Simulation summary

Within PBE, tetragonal CaTiO₃ [I4/mcm] (-1.2% (001) biaxial strain) is found to have a strain energy per atom of 3.354 meV atom⁻¹ and a half-trace of the in-plane stress tensor (compression negative) of -3.753 GPa.
Within PET-MAD-S 1.6 (machine-learned potential), HfSnO4 [Cmmm] (-1.5% uniaxial strain along [010], other dimensions held) is found to have a strain energy per atom of 4.059 meV atom⁻¹ and an axial stress under uniaxial loading (tensile positive) of -7.176 GPa.
Ti4CN3 [Pmmm] (-2% biaxial strain in the (010) plane) was studied in GFN1-xTB (tight binding), where its strain energy per atom equals 10.06 meV atom⁻¹ and its half-trace of the in-plane stress tensor (compression negative) equals -9.091 GPa.
Within PBE, Ge2Si3 [R3m] (-1.2% biaxial strain in the (0001) plane) is found to have a strain energy per atom of 3.706 meV atom⁻¹ and a half-trace of the in-plane stress tensor (compression negative) of -2.360 GPa.
KF [Fm-3m] (+2.4% biaxial strain in the (001) plane, other dimensions held) was studied in MACE-MPA-0 (machine-learned potential), where its strain energy per atom equals 5.036 meV atom⁻¹ and its half-trace of the in-plane stress tensor (compression negative) equals 1.575 GPa.
Within PBEsol, delafossite CuRhO₂ (uniaxial [1-100] strain of -0.8%) is found to have a strain energy per atom of 0.458 meV atom⁻¹ and an axial stress under uniaxial loading (tensile positive) of -1.145 GPa.
Within SevenNet-0 (machine-learned potential), VTaGe₄ [Pmc2₁] ([001] axis strained by +2%, remaining dimensions unchanged) is found to have a strain energy per atom of 4.146 meV atom⁻¹ and an axial stress under uniaxial loading (tensile positive) of 3.965 GPa.
27R-SiC (uniaxial [1-100] strain of +1%) was studied in EDIP (force field), where its strain energy per atom equals 1.224 meV atom⁻¹ and its axial stress under uniaxial loading (tensile positive) equals 3.772 GPa.